amorphous In-Ga oxide (In:Ga = 1:5), O atom (bonded to 2 In and 2 Ga; 3.97 Å from the defect) at interstitial H (charge -1; as H on metal; nearest metals Ga at 1.7 Å, In at 2.3 Å, Ga at 2.5 Å, In at 2.8 Å and In at 3.1 Å) / HSE06 on r²SCAN geometries (remark: such values missed their lab check; a learned potential made the glass; usually not the lowest form at this charge) / quadrupole coupling C_Q of ¹⁷O -3.10 MHz
amorphous In-Ga-Zn oxide (In:Ga:Zn = 2:1:1), O atom (bonded to 1 In, 1 Ga and 1 Zn; to 1 In, 1 Ga and 2 Zn without the defect; 1.82 Å from the defect) at an O vacancy (charge +2; the missing O was bonded to 2 In and 2 Zn; nearest metals Zn at 2.2 Å, Zn at 2.4 Å, In at 2.5 Å, In at 2.7 Å and Ga at 2.9 Å) / HSE06 on r²SCAN geometries (remark: such values missed their lab check; a learned potential made the glass; includes a lasting rearrangement of the glass) / quadrupole coupling C_Q of ¹⁷O 5.09 MHz
gallium zinc oxide (amorphous, 1 Ga per 2 Zn), O atom (bonded to 2 Ga and 2 Zn at 1.87 to 2.45 Å), defect-free, quenched sample 1 / HSE06 on r²SCAN geometries (remark: such values missed their lab check; a learned potential made the glass) / quadrupole coupling C_Q of ¹⁷O -2.31 MHz
amorphous InGaZnO4 of low density (4.75 g/cm³), O atom (bonded to 3 In and 1 Ga; 2.61 Å from the defect) at interstitial H (charge -1; as H on metal; nearest metals Ga at 1.7 Å, In at 2.0 Å, In at 2.4 Å, In at 3.2 Å and Ga at 3.4 Å) / HSE06 on r²SCAN geometries (remark: such values missed their lab check; a learned potential made the glass; usually not the lowest form at this charge) / quadrupole coupling C_Q of ¹⁷O 1.93 MHz
amorphous indium gallium zinc oxide with an atomic ratio of In:Ga:Zn = 1:4:1, O atom (neighbours Ga at 1.83 Å (which has 4 O), Ga at 1.89 Å (5 O), Zn at 2.16 Å (4 O); 2.3 Å from the defect) at an O vacancy holding two H (charge 0; as two H on metals; the missing O was bonded to 3 Ga; nearest metals Ga at 1.8 Å, Ga at 2.0 Å, Ga at 2.4 Å, Ga at 2.8 Å and Zn at 3.2 Å) / r2SCAN (remark: such values missed their lab check; a learned potential made the glass) / quadrupole coupling C_Q of ¹⁷O 4.84 MHz / field-gradient asymmetry η 0.22
amorphous In-Ga-Zn oxide (In:Ga:Zn = 10:1:1), O atom (bonded to 2 In and 1 Zn; 3.10 Å from the defect) at interstitial H (charge -1; as a hydroxyl; nearest metals Zn at 2.5 Å, In at 2.6 Å, In at 2.6 Å, In at 3.0 Å and In at 3.3 Å) / HSE06 on r²SCAN geometries (remark: such values missed their lab check; a learned potential made the glass; it may ionize in a larger cell; metals trap two of the electrons, and in HSE06 such forms are almost never as stable as charge +1) / quadrupole coupling C_Q of ¹⁷O 5.25 MHz
amorphous In-Ga-Zn oxide (In:Ga:Zn = 1:3:2), O atom (bonded to 1 In and 2 Ga; 3.66 Å from the defect) at interstitial H (charge +1; as a hydroxyl; nearest metals Zn at 2.4 Å, Zn at 2.5 Å, Ga at 2.6 Å, Zn at 2.7 Å and In at 2.7 Å) / HSE06 on r²SCAN geometries (remark: such values missed their lab check; a learned potential made the glass) / quadrupole coupling C_Q of ¹⁷O 4.72 MHz
amorphous In-Ga-Zn oxide (In:Ga:Zn = 1:1:2), O atom (bonded to 2 In, 1 Ga and 1 Zn; 3.70 Å from the defect) at interstitial H (charge -1; as a hydroxyl; nearest metals Zn at 2.5 Å, In at 2.6 Å, Zn at 2.6 Å, Zn at 2.9 Å and Zn at 3.0 Å) / LAK on r²SCAN geometries (remark: such values missed their lab check; a learned potential made the glass; it may ionize in a larger cell; metals trap two of the electrons, and in HSE06 such forms are almost never as stable as charge +1; includes a lasting rearrangement of the glass; the sign means little, as η is near 1) / quadrupole coupling C_Q of ¹⁷O 2.69 MHz
indium zinc oxide (amorphous, 1 In per 3 Zn), O atom (bonded to 4 Zn; 3.59 Å from the defect) at an O vacancy holding one H (charge +1; as H on metal; the missing O was bonded to 1 In and 3 Zn; nearest metals Zn at 1.9 Å, Zn at 2.0 Å, In at 2.3 Å, Zn at 2.4 Å and Zn at 3.1 Å) / r2SCAN (remark: such values missed their lab check; a learned potential made the glass) / quadrupole coupling C_Q of ¹⁷O -1.32 MHz / field-gradient asymmetry η 0.61
amorphous In-Ga-Zn oxide (In:Ga:Zn = 1:1:4), O atom (bonded to 1 In, 1 Ga and 1 Zn; 2.95 Å from the defect) at an O vacancy holding one H (charge -1; as H on metal; the missing O was bonded to 1 In and 2 Zn; nearest metals Zn at 1.9 Å, Zn at 1.9 Å, In at 2.5 Å, Zn at 3.0 Å and Ga at 3.1 Å) / HSE06 on r²SCAN geometries (remark: such values missed their lab check; a learned potential made the glass; metals trap two of the electrons, and in HSE06 such forms are almost never as stable as charge +1; includes a lasting rearrangement of the glass) / quadrupole coupling C_Q of ¹⁷O 5.56 MHz
indium zinc oxide (amorphous, 1 In per 5 Zn), O atom (bonded to 1 In and 3 Zn; 3.98 Å from the defect) at interstitial H (charge -1; as a hydroxyl; nearest metals Zn at 2.4 Å, Zn at 2.4 Å, Zn at 2.6 Å, Zn at 2.8 Å and Zn at 2.9 Å) / r2SCAN (remark: such values missed their lab check; a learned potential made the glass; it may ionize in a larger cell; metals trap two of the electrons, and in HSE06 such forms are almost never as stable as charge +1; includes a lasting rearrangement of the glass) / quadrupole coupling C_Q of ¹⁷O -1.64 MHz / field-gradient asymmetry η 0.33
amorphous indium gallium zinc oxide with an atomic ratio of In:Ga:Zn = 4:2:3, O atom (bonded to 2 In and 1 Zn; 2.98 Å from the defect) at an O vacancy holding one H (charge +1; as H on metal; the missing O was bonded to 3 In; nearest metals In at 2.1 Å, In at 2.2 Å, In at 2.4 Å, In at 3.1 Å and In at 3.2 Å) / LAK on r²SCAN geometries (remark: such values missed their lab check; a learned potential made the glass) / quadrupole coupling C_Q of ¹⁷O 4.91 MHz
amorphous indium gallium zinc oxide with an atomic ratio of In:Ga:Zn = 1:3:6, O atom (bonded to 1 Ga and 2 Zn; 3.12 Å from the defect) at an O vacancy holding one H (charge -1; as H on metal; the missing O was bonded to 1 Ga and 3 Zn; nearest metals Zn at 1.4 Å, Zn at 1.4 Å, Zn at 1.6 Å, Zn at 3.4 Å and Zn at 3.4 Å) / LAK on r²SCAN geometries (remark: such values missed their lab check; a learned potential made the glass; metals trap two of the electrons, and in HSE06 such forms are almost never as stable as charge +1) / quadrupole coupling C_Q of ¹⁷O 4.52 MHz
amorphous In-Ga-Zn oxide (In:Ga:Zn = 2:2:1), O atom (bonded to 2 In, 1 Ga and 1 Zn at 1.89 to 2.30 Å), defect-free, quenched sample 5 / HSE06 on r²SCAN geometries (remark: such values missed their lab check; a learned potential made the glass; the sign means little, as η is near 1) / quadrupole coupling C_Q of ¹⁷O 2.40 MHz
gallium zinc oxide (amorphous, 2 Ga per 1 Zn), O atom (bonded to 1 Ga and 2 Zn; 2.35 Å from the defect) at interstitial H (charge -1; as a hydroxyl; nearest metals Ga at 2.5 Å, Ga at 2.5 Å, Zn at 2.6 Å, Zn at 2.7 Å and Ga at 3.1 Å) / r2SCAN (remark: such values missed their lab check; a learned potential made the glass; metals trap two of the electrons, and in HSE06 such forms are almost never as stable as charge +1; includes a lasting rearrangement of the glass; the sign means little, as η is near 1) / quadrupole coupling C_Q of ¹⁷O 4.72 MHz / field-gradient asymmetry η 0.90
amorphous In-Ga-Zn oxide (In:Ga:Zn = 3:1:1), O atom (bonded to 2 In and 1 Ga; 2.75 Å from the defect) at interstitial H (charge -1; as a hydroxyl; nearest metals In at 2.5 Å, Zn at 2.7 Å, In at 2.7 Å, In at 2.8 Å and Zn at 3.1 Å) / r2SCAN (remark: such values missed their lab check; a learned potential made the glass; it may ionize in a larger cell; metals trap two of the electrons, and in HSE06 such forms are almost never as stable as charge +1) / quadrupole coupling C_Q of ¹⁷O 3.10 MHz / field-gradient asymmetry η 0.24